Simulation summary

formula & symmetry & functional & bulk modulus B [GPa] \\
\hline
CdHg3S3Te & R3m & N12 & 50 \\